Computed values

formula, case, method, remark, result
interstitial N2 in a-InGaZnO with In:Ga:Zn = 4:2:3, "at a site beside a void where it rests at charge 0 as an N2 molecule, with N bonded to In at 2.48 Å, and N bonded to no metal, Fermi level at the conduction band minimum, against N2 gas", HSE06 hybrid DFT, a learned potential made the glass; not checked against measurements; without dispersion; one site in one model, formation energy (charge 0) 1.33 eV
gaseous MoO2MeCl, name: chloro(methyl)dioxomolybdenum, r2SCAN-D4//ωB97X-D3(BJ), not checked against measurements, vertical ionization energy 11.06 eV; adiabatic ionization energy (the cation is rearranged) 9.44 eV; vertical electron affinity 1.28 eV; adiabatic electron affinity 1.97 eV; anion vertical detachment energy 2.35 eV